Calculated properties

We ran rigid-ion Morse (force field) on CaMgTi2O6 (Pmn21) and found that its cell volume per atom is 10.7 A^3/atom.

When the Co-Pd-Ni compound Co2PdNi2 (I4/mmm) is calculated with PET-OMat-S (machine-learned potential), the cell volume per atom is 11.8 A^3/atom.

When aluminum gallium oxide (Al3GaO4) (C2) is calculated with PBEsol, the cell volume per atom is 12.8 A^3/atom.

We ran PBEsol on ZrTiPd (P4/nmm) and found that its cell volume per atom is 17.5 A^3/atom.

When the Sr-Li-In compound Sr3LiIn2 (P2/m) is calculated with PBEsol, the cell volume per atom is 32.8 A^3/atom.

We ran r2SCAN on the Co-Al-Ga compound Co6Al7Ga (Pm) and found that its cell volume per atom is 12.7 A^3/atom.

When GaInAsSb (P2/m) is calculated with PET-OMAD-S (machine-learned potential), the cell volume per atom is 28.9 A^3/atom.

When strontium titanium oxide (Sr3Ti2O6) (I4/mmm) is calculated with PET-OMat-S (machine-learned potential), the cell volume per atom is 14.3 A^3/atom.